{"compound": "t-HfO2:Lu (P42/nmc) with 6.25% Lu on the cation sublattice and 1.56% charge-compensating V_O on the O sublattice", "system": "epitaxial constraint: polar phase (111), biaxial strain -2%, orientation of lowest energy for this phase, 1 SQS, Hf30Lu2O63", "method": "r²SCAN", "remark": "the same calculation in r2SCAN+rVV10 missed its lab check; the tetragonal cell is distorted, and is tetragonal only on average", "energy above the polar Pca2_1 film [meV per formula unit]": 23.5}